Calculated properties

At the PBEsol level, S substituting for Se in Ni5InSe [P4/mmm] (1 in 4) shows a substitution energy of -0.8 eV.

At the PET-MAD-S 1.6 (machine-learned potential) level, Li substituting for Zn (site 2 of 3) in Ca2Zn4Ga3Al [P-4m2] (1 in 16) shows a substitution energy of 0.2 eV.

At the HSE06 level, Bi at the Si position in Ti3SiO8 [P2/m] (1/4 substitution) (remark: doubtful: it includes the strain energy of another functional's geometry) shows a substitution energy of 6.5 eV.

According to rVV10, Br at the S position (site 1 of 5) in Pt2Sn3S10 [C2/m] (1/30 substitution) has a substitution energy of 0.1 eV.

At the r²SCAN level, Ga substituting for Si (5-fold site) in Y2NbIr4Si3 [P-4m2] (1 in 12) shows a substitution energy of 1.0 eV.

At the rMS-RPBEl level, C substituting for N (site 2 of 2) in TaWN [P31m] (1 in 9) (remark: doubtful: it includes the strain energy of another functional's geometry) shows a substitution energy of 0.1 eV.

According to BEEF-vdW, O at the N position in AgRhBa2N [P4/mmm] (1/6 substitution) has a substitution energy of -2.6 eV.

According to HSE06, Ta substituting for Y in Y2RuAgC [P4/mmm] (1 in 12) has a substitution energy of 1.7 eV.

At the PBEsol level, In at the Si position in monoclinic Sr2SiO4 (1/4 substitution) shows a substitution energy of 7.9 eV.

At the PET-OMat-S (machine-learned potential) level, Hf substituting for Zr in Zr2S [P63/mmc] (1 in 16) shows a substitution energy of 0.1 eV.

At the MACE-MPA-0 (machine-learned potential) level, Sc at the Y position (6-fold site) in CuY3O6 [P-1] (1/9 substitution) shows a substitution energy of 0.2 eV.

At the HSE06 level, Na at the Li position (4-fold site) in Li3K2I5 [C2/m] (1/9 substitution) shows a substitution energy of 0.1 eV.

At the r²SCAN level, Hf at the Eu position in Fe2EuSi2 [I4/mmm] (1/5 substitution) (remark: doubtful: it relaxed to a cell whose proportions differ from the given one's by over 8%) shows a substitution energy of -0.2 eV.

According to SCAN+rVV10, Al at the Zn position (site 4 of 4) in Zn7Ir3 [P-1] (1/21 substitution) (remark: doubtful: it includes the strain energy of another functional's geometry) has a substitution energy of -0.7 eV.

According to PBEsol, Ni at the Rh position in RhLaSb2 [C2/m] (1/8 substitution) has a substitution energy of 0.3 eV.

According to LDA, Sc at the Sb position in permingeatite (Cu3SbSe4) (1/4 substitution) (remark: doubtful: it includes the strain energy of another functional's geometry) has a substitution energy of -3.1 eV.

According to LDA, Cd at the Li position in BiSrLi [P4/nmm] (1/8 substitution) has a substitution energy of 1.3 eV.

According to PBEsol, N at the O position (2-fold site) in alpha-VNaO3 (1/24 substitution) has a substitution energy of 5.0 eV.

At the r2SCAN+D3(BJ)-ATM+SOC level, Ru at the Pd position in pyrite-type PdN2 (1/16 substitution) (remark: doubtful: it includes the strain energy of another functional's geometry) shows a substitution energy of 0.3 eV.

According to SevenNet-l3i5 (machine-learned potential), In at the Zn position in ZnNi6Mn [P4/mmm] (1/4 substitution) has a substitution energy of 0.2 eV.

According to PBEsol, Pt at the Sn position in stannite-type SnZnCu2S4 (1/4 substitution) has a substitution energy of 1.6 eV.

According to r2SCAN+rVV10, Co at the Ni position in Ni2Si3 [P63/mmc] (1/12 substitution) has a substitution energy of 0.1 eV.

At the TM level, Sc at the Ti position in L12 Ir3Ti (1/8 substitution) (remark: doubtful: it includes the strain energy of another functional's geometry) shows a substitution energy of 0.6 eV.

At the TM level, As at the O position (next to 1 Sn) in K2NiF4-type SnBa2O4 (1/20 substitution) (remark: doubtful: it includes the strain energy of another functional's geometry) shows a substitution energy of 6.0 eV.